First-principles data

DFT (r2SCAN) run on Mn5Ge2 [Ibam] finished: net moment = 0.34 μB/atom; vs experimental value: Mn5Ge2 (κ, low-temperature phase): saturation moment per atom = 0.14 μB (100 K, N-type ferrimagnet, compensation point 395 K)
DFT (r2SCAN) run on cubic CaCu3Co4O12 [Im-3] (remark: the magnetic order is undecided) finished: net moment = 0.05 μB/atom
DFT (r2SCAN) run on orthorhombic Y2ThRu [Pnma] finished: net moment = 0.00 μB/atom
DFT (r2SCAN) run on trigonal Mo3Au2N2 [P-3m1] finished: net moment = 0.00 μB/atom
hybrid DFT (HSE06) run on orthorhombic CsCuHfSe2S [Cmcm] finished: net moment = 0.00 μB/atom
DFT (r2SCAN) run on monoclinic NaGdGe28Te6Se24 [Pm] (remark: the magnetic order is undecided) finished: net moment = 0.12 μB/atom
DFT (r2SCAN) run on Sr4GeO3 [Cmcm] finished: net moment = 0.00 μB/atom
DFT (r2SCAN) run on CuNiSc4S8 [F-43m] (remark: the magnetic order is undecided) finished: net moment = 0.11 μB/atom
r2SCAN+rVV10 run on hexagonal YHI2 [P63/mmc] finished: net moment = 0.00 μB/atom
r2SCAN+rVV10 run on W2TeSe3 [P-3m1] finished: net moment = 0.00 μB/atom
DFT (r2SCAN) run on rhombohedral IrO2H [R-3m] finished: net moment = 0.00 μB/atom
hybrid DFT (HSE06) run on Zn23Cr7TiSnN32 [Cm] finished: net moment = 0.00 μB/atom
DFT (r2SCAN) run on orthorhombic Sc3Hf4Co4Cu3Sn3Sb4 [Imm2] finished: net moment = 0.00 μB/atom
DFT (r2SCAN) run on tetragonal lithium molybdate [I-42d] finished: net moment = 0.00 μB/atom
r2SCANh run on Li4Mg2GeSi3Te4S8 [P1] finished: net moment = 0.00 μB/atom
hybrid DFT (HSE06) run on orthorhombic BeIr2O4 [Pnma] finished: net moment = 0.00 μB/atom
DFT (r2SCAN) run on HfZrIr2 [Cmcm] finished: net moment = 0.00 μB/atom
DFT (r2SCAN) run on monoclinic Li5Hf13N16 [Pm] finished: net moment = 0.00 μB/atom
DFT (r2SCAN) run on monoclinic SnAs2O7 [C2] finished: net moment = 0.00 μB/atom
HSE06+D3 run on tetragonal ScClF2 [P4/mmm] finished: net moment = 0.00 μB/atom
r2SCAN+U run on orthorhombic Mg2NiO4 [Cmmm] finished: net moment = 0.00 μB/atom
DFT (r2SCAN) run on cubic ZnHf4S8 [F-43m] finished: net moment = 0.00 μB/atom
DFT (r2SCAN) run on rhombohedral Ti4C3Se [R-3m] finished: net moment = 0.00 μB/atom
r2SCAN+rVV10 run on tetragonal In4GeTe4 [I-4] finished: net moment = 0.00 μB/atom
DFT (r2SCAN) run on IrO3 [Pnna] (remark: the magnetic order is undecided) finished: net moment = 0.00 μB/atom
hybrid DFT (HSE06) run on monoclinic ZrSn2O4 [P21/c] finished: net moment = 0.00 μB/atom
DFT (r2SCAN) run on Th2Ge2SiTe [Cmm2] finished: net moment = 0.00 μB/atom
DFT (r2SCAN) run on orthorhombic BaRhPdGe2 [F222] finished: net moment = 0.00 μB/atom
DFT (r2SCAN) run on tetragonal CsSc3Ru2Sn [I4/mmm] (remark: the magnetic order is undecided) finished: net moment = 0.03 μB/atom
r2SCANh run on trigonal Cu18In9Ga8SbO36 [P-3m1] finished: net moment = 0.00 μB/atom
DFT (r2SCAN) run on rhombohedral Ti5CN4 [R-3m] finished: net moment = 0.00 μB/atom
hybrid DFT (HSE06) run on tetragonal BaGa2Te4 [I422] finished: net moment = 0.00 μB/atom